Relaxed structures from a DFT study of interstitial O near the interface of amorphous ZrO2 on amorphous Al2O3

They can include metastable forms and reference structures, such as a clean host or a free molecule. Learned potentials proposed many of the starting structures, and made any amorphous part.

A periodic cell (Al52O159Zr40, net moment 2 μB), relaxed in r2SCAN:
251
Lattice="11 0 0 0 11 0 0 0 23.5601" pbc="T T T"
Al 3.297 7.114 0.04
O 0.718 4.485 0.132
Zr 0.033 6.536 0.157
Zr 4.628 2.252 0.419
Zr 1.118 9.435 0.364
O 9.623 3.073 0.5
O 3.737 5.384 0.52
O 2.313 0.123 0.57
O 7.095 7.215 0.555
Zr 8.129 1.779 0.815
O 10.094 8.271 1.048
Zr 8.029 8.901 1.044
Zr 4.471 9.968 1.012
O 1.685 7.524 1.24
O 4.375 7.754 1.388
O 8.589 10.93 1.436
O 7.442 4.944 1.6
O 0.857 1.924 1.653
O 6.302 9.805 1.74
Zr 5.342 5.783 1.872
O 4.321 1.076 1.992
O 4.996 3.668 2.006
O 10.213 5.844 2.112
Zr 10.988 3.783 2.158
O 0.783 9.762 2.398
O 6.941 1.61 2.585
O 3.348 9.858 2.698
Zr 2.079 0.575 2.758
O 1.598 4.302 3.08
Zr 10.616 8.04 3.061
O 8.475 8.925 3.113
Zr 2.946 7.922 3.218
Zr 8.271 5.324 3.398
O 3.911 6.136 3.36
O 6.628 6.681 3.379
Zr 7.398 10.77 3.431
Zr 5.158 2.379 3.59
O 9.468 3.577 3.571
O 1.232 7.047 3.885
O 3.274 1.581 4.123
O 9.037 0.732 4.215
O 6.918 3.928 4.234
O 9.352 6.945 4.404
O 0.953 0.743 4.46
O 6.021 9.566 4.451
Zr 2.623 5.017 4.611
O 4.363 3.906 4.705
Zr 7.414 7.945 4.878
Zr 8.306 2.499 5.037
O 10.872 8.963 4.969
O 6.444 1.445 5.148
O 3.394 8.395 5.145
Zr 10.377 10.839 5.522
O 1.77 3.415 5.662
O 7.445 5.996 5.749
O 8.439 9.659 5.658
Zr 2.306 1.43 5.971
Zr 5.761 4.747 6.007
Zr 10.825 7.162 6.087
Zr 4.728 9.465 6.138
O 1.523 5.94 6.16
O 4.111 0.436 6.312
O 9.997 1.99 6.299
O 10.113 5.188 6.309
O 4.091 5.918 6.438
O 7.634 3.463 6.733
O 6.45 8.335 6.667
O 1.262 10.89 6.782
O 4.779 3.257 7.226
Zr 0.666 4.135 7.212
Zr 5.709 1.436 7.475
O 1.044 8.113 7.46
Zr 8.408 5.261 7.552
Zr 7.766 9.718 7.588
O 9.884 10.482 7.585
O 7.742 0.833 7.657
Zr 2.821 6.924 7.667
O 9.307 7.359 7.66
O 5.774 10.377 7.937
O 1.504 2.352 7.953
O 6.336 5.283 8.01
O 3.715 8.758 7.977
Zr 9.509 1.645 8.277
O 9.92 3.774 8.445
Zr 0.689 9.901 8.445
O 1.495 5.465 8.533
O 3.907 1.018 8.917
Zr 5.022 4.199 9.077
O 6.088 2.417 9.287
O 4.027 6.069 9.451
O 8.327 9.355 9.525
O 10.947 0.777 9.557
O 8.488 5.639 9.579
Zr 4.282 10.063 9.552
Zr 2.194 1.791 9.813
O 2.131 10.446 9.85
O 3.123 3.653 9.856
Zr 9.384 7.507 9.904
O 10.984 8.774 10.037
O 8.864 2.211 10.152
O 5.757 8.515 10.201
O 2.208 7.449 10.292
Zr 2.045 5.394 10.485
O 0.665 3.859 10.649
Zr 9.485 4.12 10.623
O 5.821 10.994 10.634
O 5.514 4.039 11.139
O 10.534 6.177 11.095
Zr 4.441 7.29 11.094
Zr 5.557 1.883 11.232
Zr 7.239 9.67 11.249
O 3.638 9.128 11.446
Zr 10.11 0.944 11.511
Zr 1.522 9.079 11.503
O 3.647 1.561 11.569
O 8.368 7.872 11.606
O 1.185 1.576 11.784
O 8.159 0.39 12.027
O 8.154 4.53 12.205
O 3.159 5.981 12.231
O 10.064 2.846 12.299
O 6.077 6.564 12.281
O 10.929 10.191 12.291
Al 0.733 3.371 12.372
Al 6.425 4.83 12.357
Al 10.633 6.433 12.854
Al 2.557 1.413 13
O 1.004 7.617 13.041
O 6.405 2.108 13.058
Al 7.493 7.363 13.143
O 6.947 9.105 13.226
O 0.576 5.002 13.251
O 2.108 3.169 13.431
O 2.153 10.495 13.358
Al 8.076 1.375 13.644
O 4.853 10.905 13.596
O 9.025 6.396 13.725
Al 2.468 6.742 13.673
O 9.839 0.803 13.88
O 6.556 4.583 14.122
O 3.598 8.075 14.131
Al 0.349 10.708 14.051
Al 8.383 4.583 14.169
Al 3.594 9.889 14.34
O 3.691 1.558 14.391
Al 5.508 1.38 14.456
O 8.667 2.865 14.528
Al 1.575 4.166 14.839
O 4.518 5.659 14.753
O 7.075 0.474 14.867
O 0.992 1.249 14.949
O 6.774 7.221 14.912
Al 6.85 9.711 14.895
Al 10.3 2.146 15.105
O 2.182 5.872 15.217
Al 4.955 7.467 15.209
O 10.859 9.656 15.385
O 10.9 3.852 15.49
Al 5.503 4.372 15.505
O 5.28 9.281 15.621
O 5.438 2.632 15.799
O 8.257 9.141 15.823
Al 2.516 1.365 15.947
O 3.183 10.638 15.898
O 8.465 5.196 15.986
O 2.505 3.279 16.097
Al 8.235 7.276 16.059
O 10.035 7.064 16.349
O 9.76 1.212 16.519
Al 9.348 10.403 16.543
Al 10.304 5.201 16.602
Al 0.104 8.448 16.669
O 4.263 7.167 16.841
Al 2.437 6.259 17.021
O 5.938 4.872 17.154
Al 4.375 10.157 17.181
O 1.666 7.897 17.335
Al 5.655 2.214 17.528
O 0.828 5.485 17.472
Al 7.72 4.669 17.569
O 5.454 0.513 17.706
O 2.665 1.508 17.746
O 7.357 2.827 17.686
O 7.379 7.11 17.656
Al 8.66 1.655 17.796
O 10.37 9.647 17.805
O 8.09 10.994 17.82
Al 2.583 3.326 17.897
Al 5.615 7.498 17.979
O 9.65 4.405 18.119
O 3.257 5.078 18.12
O 5.482 9.185 18.256
O 2.972 10.034 18.354
O 4.515 3.069 18.646
Al 4.965 4.883 18.698
Al 6.776 10.304 18.791
Al 2.135 8.64 18.88
O 1.176 3.469 19.045
Al 0.235 4.999 19.158
Al 2.71 0.506 19.328
O 7.676 5.13 19.303
O 9.254 2.061 19.381
O 5.32 6.515 19.37
Al 10.703 10.351 19.398
Al 8.018 7.012 19.452
O 0.877 0.625 19.601
O 7.628 8.902 19.639
O 9.735 6.93 19.656
Al 8.86 3.848 19.812
O 0.71 8.987 19.864
O 1.149 6.231 20.112
O 3.074 7.895 20.141
O 6.708 0.431 20.278
Al 0.97 2.263 20.333
O 2.737 1.976 20.39
O 5.359 4.404 20.495
Al 3.972 3.173 20.578
Al 0.029 7.539 20.596
O 9.488 10.776 20.58
Al 8.284 1.259 20.715
O 10.323 4.251 20.733
O 3.76 10.632 20.705
Al 2.714 6.285 20.974
O 7.855 3.029 21.059
Al 5.74 6.081 21.184
O 7.257 7.007 21.164
O 2.969 4.494 21.316
Al 7.235 8.752 21.344
Al 5.268 0.285 21.436
Al 3.963 8.884 21.35
O 5.054 2.207 21.608
O 5.648 9.376 21.724
Al 6.383 3.453 21.84
O 4.325 6.932 21.929
O 0.439 2.366 22.06
O 0.072 8.052 22.308
Al 9.521 10.607 22.324
O 8.454 0.99 22.495
Al 10.355 3.828 22.535
O 6.407 5.069 22.592
O 1.943 6.324 22.622
O 8.382 9.284 22.586
O 9.409 5.481 22.939
O 3.096 8.913 23.009
Al 2.476 4.525 23.087
O 0.048 10.94 23.089
O 5.081 0.356 23.225
O 2.744 2.751 23.411
Al 1.257 1.506 23.475
O 6.577 2.7 23.504
Al 7.752 5.685 23.54

A periodic cell (Al52O159Zr40, charge -2), relaxed in r2SCAN:
251
Lattice="11 0 0 0 11 0 0 0 23.5601" pbc="T T T"
Al 3.301 7.125 0.005
O 0.71 4.499 0.114
Zr 0.03 6.55 0.14
Zr 1.112 9.448 0.349
Zr 4.621 2.296 0.405
O 2.307 0.139 0.546
O 9.619 3.092 0.491
O 3.735 5.394 0.495
O 7.094 7.235 0.55
Zr 8.115 1.805 0.786
O 10.089 8.279 1.045
Zr 8.034 8.92 1.041
Zr 4.468 9.986 0.966
O 1.675 7.536 1.228
O 4.375 7.761 1.359
O 8.575 10.951 1.412
O 0.857 1.935 1.647
O 7.442 4.962 1.591
O 6.29 9.815 1.725
Zr 5.345 5.803 1.854
O 4.299 1.113 1.972
O 4.997 3.696 1.996
Zr 10.99 3.801 2.148
O 10.233 5.855 2.103
O 0.793 9.767 2.386
O 6.923 1.629 2.535
Zr 2.09 0.586 2.749
O 3.357 9.872 2.651
O 1.597 4.304 3.083
Zr 10.634 8.024 3.054
O 8.477 8.945 3.108
Zr 2.957 7.935 3.188
O 3.916 6.147 3.343
Zr 8.253 5.325 3.409
O 6.63 6.692 3.368
Zr 7.376 10.8 3.407
Zr 5.161 2.398 3.582
O 9.469 3.577 3.558
O 1.261 7.031 3.872
O 3.296 1.572 4.128
O 9.036 0.699 4.208
O 6.917 3.918 4.225
O 9.367 6.942 4.388
O 0.968 0.735 4.451
O 6.055 9.577 4.46
Zr 2.623 5.038 4.614
O 4.365 3.924 4.697
Zr 7.439 7.961 4.878
Zr 8.324 2.481 5.027
O 10.911 8.947 4.952
O 6.469 1.416 5.073
O 3.423 8.445 5.086
Zr 10.396 10.819 5.527
O 1.791 3.414 5.652
O 7.469 5.982 5.718
O 8.498 9.605 5.691
Zr 2.32 1.417 5.978
Zr 5.761 4.763 6.012
Zr 10.845 7.164 6.099
O 1.55 5.946 6.182
Zr 4.742 9.455 6.154
O 4.125 0.429 6.332
O 10.018 1.956 6.273
O 10.153 5.18 6.296
O 4.111 5.94 6.447
O 7.667 3.445 6.71
O 6.467 8.321 6.663
O 1.279 10.866 6.768
O 4.811 3.248 7.215
Zr 0.707 4.118 7.225
Zr 5.728 1.42 7.512
Zr 8.444 5.237 7.529
O 1.062 8.102 7.478
O 7.765 0.811 7.619
O 9.33 7.348 7.632
Zr 7.795 9.696 7.609
O 9.918 10.474 7.595
Zr 2.826 6.915 7.741
O 1.568 2.329 7.942
O 5.804 10.36 7.945
O 6.37 5.268 7.994
O 3.739 8.755 7.967
Zr 9.54 1.613 8.267
O 9.958 3.736 8.41
Zr 0.739 9.904 8.484
O 1.547 5.408 8.55
O 3.989 1.027 8.959
Zr 5.053 4.183 9.081
O 6.152 2.415 9.271
O 4.093 6.04 9.443
O 0.001 0.77 9.547
O 8.549 5.615 9.538
O 8.374 9.344 9.529
Zr 4.323 10.047 9.58
Zr 2.224 1.776 9.848
O 2.194 10.456 9.836
O 3.169 3.631 9.881
Zr 9.442 7.479 9.901
O 0.032 8.764 10.046
O 8.881 2.172 10.108
O 2.262 7.415 10.192
O 5.802 8.502 10.177
Zr 2.061 5.384 10.533
O 0.711 3.8 10.621
Zr 9.521 4.081 10.608
O 5.86 10.963 10.667
O 5.556 4.024 11.128
O 10.627 6.146 11.051
Zr 4.519 7.254 11.081
Zr 5.572 1.867 11.22
Zr 7.286 9.629 11.288
O 3.677 9.078 11.435
Zr 10.134 0.89 11.511
O 3.681 1.511 11.607
O 8.425 7.808 11.566
Zr 1.56 8.985 11.575
O 1.221 1.546 11.795
O 8.194 0.365 12.019
O 8.2 4.504 12.125
O 10.077 2.783 12.238
O 3.236 5.955 12.204
O 6.154 6.557 12.234
Al 6.483 4.821 12.338
O 10.976 10.155 12.291
Al 0.742 3.318 12.354
Al 10.723 6.4 12.84
O 6.383 2.008 13.038
O 1.125 7.539 12.969
Al 2.583 1.44 13.052
O 0.51 4.9 13.209
Al 7.574 7.316 13.167
O 7.147 9.05 13.236
O 2.2 10.476 13.328
O 2.118 3.188 13.417
Al 8.09 1.363 13.655
O 9.096 6.34 13.682
O 9.877 0.789 13.856
Al 2.887 6.558 13.853
O 5.198 10.583 13.902
Al 0.379 10.696 14.048
O 6.622 4.534 14.071
Al 8.414 4.575 14.187
O 3.712 8.125 14.178
Al 3.624 9.934 14.311
O 3.685 1.507 14.415
Al 5.469 1.307 14.47
O 8.724 2.858 14.465
O 4.415 5.753 14.708
Al 1.513 4.187 14.828
Al 6.689 9.822 14.819
O 1.019 1.237 14.931
O 6.814 7.142 14.894
O 7.174 0.559 14.962
Al 10.316 2.136 15.096
O 1.95 5.914 15.229
Al 5 7.42 15.293
O 10.861 9.638 15.347
Al 5.422 4.461 15.359
O 10.872 3.843 15.516
O 5.41 2.689 15.74
O 8.198 9.209 15.768
Al 2.58 1.384 15.9
O 3.227 10.59 15.911
O 8.47 5.147 15.989
O 5.465 9.103 15.973
O 2.458 3.312 16.086
Al 8.165 7.415 16.089
O 9.945 7.097 16.381
O 9.744 1.223 16.509
Al 9.264 10.431 16.507
Al 10.26 5.219 16.607
Al 0.055 8.461 16.646
O 4.165 7.176 16.912
Al 2.378 6.274 16.998
O 5.89 4.909 17.066
Al 4.378 10.132 17.22
O 1.597 7.911 17.34
Al 5.617 2.247 17.452
Al 7.648 4.661 17.509
O 0.769 5.517 17.5
O 5.444 0.535 17.686
O 2.671 1.53 17.719
O 7.321 2.842 17.663
O 7.3 7.22 17.661
O 8.064 0.024 17.842
Al 8.632 1.68 17.77
O 10.319 9.683 17.766
Al 2.539 3.348 17.864
Al 5.533 7.623 17.982
O 9.638 4.407 18.14
O 3.192 5.089 18.131
O 2.913 10.056 18.353
O 5.36 9.252 18.519
O 4.511 3.104 18.616
Al 4.928 4.936 18.617
Al 6.742 10.35 18.81
Al 2.081 8.659 18.861
O 1.147 3.475 19.039
Al 0.203 5 19.15
O 7.631 5.165 19.239
Al 2.685 0.533 19.296
O 5.285 6.546 19.343
O 9.221 2.088 19.361
Al 7.966 7.056 19.417
Al 10.662 10.381 19.355
O 0.852 0.645 19.583
O 9.675 6.957 19.673
O 7.636 8.959 19.651
Al 8.827 3.885 19.771
O 0.652 9.01 19.845
O 1.094 6.24 20.128
O 3.013 7.922 20.14
O 6.684 0.471 20.296
Al 0.956 2.274 20.32
O 2.724 1.999 20.367
Al 3.963 3.205 20.519
O 5.343 4.434 20.468
Al 10.984 7.563 20.582
O 9.477 10.818 20.568
Al 8.266 1.297 20.695
O 10.285 4.261 20.733
O 3.734 10.663 20.71
Al 2.679 6.301 20.944
O 7.829 3.067 21.034
Al 5.71 6.107 21.137
O 7.218 7.039 21.139
O 2.95 4.513 21.292
Al 7.212 8.782 21.338
Al 3.948 8.912 21.311
Al 5.241 0.323 21.428
O 5.02 2.248 21.598
O 5.624 9.403 21.75
Al 6.353 3.493 21.806
O 4.303 6.955 21.902
O 0.43 2.379 22.051
O 0.064 8.072 22.302
Al 9.508 10.635 22.304
O 8.45 1.025 22.477
Al 10.34 3.842 22.518
O 6.386 5.105 22.573
O 1.934 6.338 22.611
O 8.371 9.31 22.58
O 9.396 5.502 22.937
O 3.085 8.929 22.993
Al 2.467 4.541 23.059
O 0.031 10.955 23.087
O 5.089 0.403 23.219
O 2.73 2.771 23.404
Al 1.25 1.523 23.465
O 6.57 2.739 23.476
Al 7.736 5.703 23.524

A periodic cell (Al52O159Zr40, charge -1, net moment 1 μB), relaxed in r2SCAN:
251
Lattice="11 0 0 0 11 0 0 0 23.5601" pbc="T T T"
Al 3.304 7.12 0.03
O 0.72 4.492 0.122
Zr 0.038 6.543 0.149
Zr 4.631 2.272 0.411
Zr 1.119 9.443 0.359
O 9.626 3.081 0.492
O 3.742 5.389 0.511
O 7.102 7.227 0.546
O 2.314 0.132 0.559
Zr 8.128 1.791 0.801
O 10.099 8.272 1.048
Zr 8.04 8.91 1.046
Zr 4.476 9.979 0.994
O 1.688 7.532 1.233
O 4.383 7.758 1.377
O 8.591 10.94 1.418
O 7.449 4.953 1.594
O 0.862 1.93 1.651
O 6.304 9.812 1.733
Zr 5.349 5.788 1.864
O 4.32 1.09 1.98
O 5.003 3.678 1.998
O 10.231 5.848 2.107
Zr 10.996 3.793 2.153
O 0.79 9.765 2.392
O 6.941 1.619 2.558
O 3.355 9.865 2.675
Zr 2.087 0.579 2.755
O 1.603 4.301 3.081
Zr 10.634 8.027 3.06
O 8.481 8.935 3.111
Zr 2.96 7.925 3.202
Zr 8.267 5.321 3.405
O 3.922 6.136 3.352
O 6.635 6.685 3.37
Zr 7.39 10.785 3.422
Zr 5.164 2.385 3.585
O 9.473 3.574 3.562
O 1.256 7.034 3.871
O 3.287 1.576 4.123
O 9.042 0.708 4.213
O 6.922 3.919 4.228
O 9.364 6.941 4.395
O 0.966 0.732 4.459
O 6.044 9.567 4.455
Zr 2.628 5.026 4.614
O 4.37 3.912 4.697
Zr 7.431 7.949 4.875
Zr 8.321 2.486 5.03
O 10.9 8.947 4.963
O 6.463 1.421 5.102
O 3.413 8.415 5.111
Zr 10.392 10.821 5.528
O 1.789 3.411 5.654
O 7.463 5.984 5.73
O 8.476 9.621 5.675
Zr 2.316 1.417 5.976
Zr 5.766 4.752 6.006
Zr 10.832 7.16 6.102
Zr 4.739 9.452 6.144
O 1.536 5.941 6.169
O 4.124 0.425 6.31
O 10.014 1.971 6.281
O 10.132 5.18 6.299
O 4.101 5.922 6.44
O 7.658 3.449 6.719
O 6.463 8.32 6.663
O 1.274 10.87 6.781
O 4.804 3.246 7.213
Zr 0.686 4.121 7.212
Zr 5.717 1.418 7.486
Zr 8.43 5.244 7.544
O 1.055 8.1 7.475
O 7.754 0.815 7.625
Zr 7.784 9.7 7.596
O 9.903 10.472 7.59
Zr 2.823 6.909 7.708
O 9.324 7.347 7.655
O 1.532 2.335 7.94
O 5.79 10.36 7.937
O 6.359 5.269 7.999
O 3.726 8.749 7.965
Zr 9.523 1.625 8.264
O 9.941 3.751 8.424
O 1.518 5.424 8.539
Zr 0.718 9.891 8.474
O 3.936 1.009 8.916
Zr 5.041 4.185 9.074
O 6.11 2.399 9.276
O 4.066 6.046 9.435
O 10.975 0.764 9.543
O 8.354 9.348 9.527
O 8.523 5.621 9.565
Zr 4.291 10.044 9.558
Zr 2.209 1.771 9.817
O 2.163 10.441 9.846
O 3.148 3.636 9.851
Zr 9.414 7.485 9.923
O 8.863 2.182 10.113
O 0.011 8.756 10.053
O 2.243 7.415 10.229
O 5.776 8.504 10.174
Zr 2.058 5.371 10.507
O 0.686 3.815 10.643
Zr 9.507 4.085 10.616
O 5.826 10.979 10.642
O 5.559 4.035 11.122
O 10.583 6.162 11.087
Zr 4.484 7.257 11.079
Zr 5.568 1.876 11.222
Zr 7.247 9.649 11.249
O 3.657 9.088 11.432
Zr 10.126 0.874 11.491
O 3.658 1.562 11.567
O 8.396 7.869 11.606
Zr 1.545 8.979 11.567
O 1.197 1.534 11.779
O 8.173 0.366 12.012
O 8.205 4.521 12.165
O 3.216 5.924 12.195
O 6.132 6.565 12.241
O 10.055 2.759 12.252
Al 6.476 4.829 12.345
O 10.953 10.142 12.305
Al 0.721 3.304 12.362
Al 10.706 6.397 12.866
Al 2.57 1.398 12.997
O 6.43 2.11 13.027
O 1.134 7.512 13.002
O 0.474 4.879 13.243
Al 7.524 7.356 13.159
O 6.967 9.104 13.225
O 2.099 3.151 13.43
O 2.17 10.495 13.358
Al 8.099 1.379 13.621
O 4.875 10.928 13.61
O 9.067 6.392 13.711
Al 2.798 6.572 13.812
O 9.845 0.773 13.88
O 6.627 4.596 14.093
O 3.655 8.122 14.12
Al 0.363 10.698 14.055
Al 8.415 4.585 14.171
Al 3.613 9.905 14.344
Al 5.522 1.431 14.447
O 3.694 1.562 14.39
O 8.703 2.86 14.498
O 4.399 5.782 14.697
Al 1.503 4.169 14.832
O 7.087 0.508 14.858
O 6.8 7.228 14.915
Al 6.851 9.743 14.887
O 0.986 1.242 14.952
Al 10.299 2.134 15.108
O 1.943 5.895 15.233
Al 4.968 7.456 15.224
Al 5.425 4.529 15.373
O 10.866 9.652 15.385
O 10.87 3.83 15.542
O 5.415 2.745 15.722
O 5.311 9.301 15.65
O 8.26 9.168 15.813
Al 2.511 1.379 15.942
O 3.177 10.649 15.895
O 8.473 5.207 15.991
O 2.466 3.288 16.083
Al 8.226 7.307 16.073
O 10.009 7.082 16.38
O 9.749 1.214 16.52
Al 9.347 10.414 16.538
Al 10.29 5.21 16.622
Al 0.095 8.451 16.668
O 4.244 7.246 16.87
Al 2.379 6.264 16.987
O 5.905 4.925 17.089
Al 4.386 10.182 17.164
O 1.647 7.91 17.34
Al 5.619 2.281 17.44
Al 7.672 4.675 17.527
O 0.79 5.506 17.521
O 5.431 0.578 17.632
O 7.331 2.848 17.643
O 2.648 1.53 17.742
O 7.355 7.17 17.661
O 8.078 0.005 17.814
Al 8.628 1.671 17.773
O 10.364 9.664 17.803
Al 2.561 3.352 17.876
Al 5.589 7.56 17.988
O 9.639 4.402 18.135
O 3.228 5.107 18.092
O 5.474 9.247 18.299
O 2.974 10.051 18.347
O 4.5 3.11 18.611
Al 4.942 4.928 18.642
Al 6.793 10.32 18.805
Al 2.136 8.655 18.867
O 1.179 3.483 19.06
Al 0.219 5.003 19.176
Al 2.712 0.521 19.311
O 7.649 5.15 19.264
O 9.22 2.073 19.359
O 5.301 6.542 19.363
Al 8.005 7.029 19.437
Al 10.703 10.367 19.391
O 0.88 0.637 19.604
O 9.718 6.946 19.673
O 7.638 8.924 19.654
Al 8.842 3.867 19.782
O 0.708 9.001 19.858
O 1.13 6.236 20.137
O 3.061 7.91 20.142
O 6.701 0.451 20.274
Al 0.988 2.271 20.334
O 2.752 1.984 20.383
Al 3.98 3.195 20.542
O 5.359 4.422 20.47
Al 0.023 7.558 20.593
O 9.491 10.798 20.574
Al 8.278 1.281 20.703
O 10.3 4.256 20.732
O 3.759 10.642 20.703
O 7.849 3.051 21.047
Al 2.708 6.297 20.966
Al 5.731 6.091 21.162
O 7.246 7.015 21.152
O 2.973 4.505 21.305
Al 3.962 8.897 21.342
Al 5.262 0.304 21.427
Al 7.233 8.757 21.35
O 5.05 2.228 21.595
O 5.647 9.388 21.73
Al 6.375 3.473 21.822
O 4.323 6.944 21.922
O 0.445 2.377 22.055
O 0.079 8.068 22.309
Al 9.518 10.624 22.316
O 8.45 1.006 22.482
Al 10.351 3.837 22.526
O 6.399 5.085 22.583
O 1.947 6.331 22.622
O 8.387 9.294 22.584
O 9.408 5.493 22.938
O 3.099 8.923 23.005
Al 2.479 4.533 23.075
O 0.044 10.951 23.088
O 5.088 0.377 23.216
O 2.744 2.761 23.408
Al 1.258 1.516 23.472
O 6.579 2.718 23.489
Al 7.749 5.694 23.531
